Computed values

TASK gives Ti-on-Ga substitutional defect near the amorphous Al₂O₃/amorphous InGa₃Zn₂O₈ heterointerface (4-coordinated site (all O) in amorphous InGa₃Zn₂O₈, 0.4 Å away from interface 1) (remark: one site in one model; shallow levels aren't counted) a stable charge across the gap of amorphous InGa3Zn2O8 of 1 e.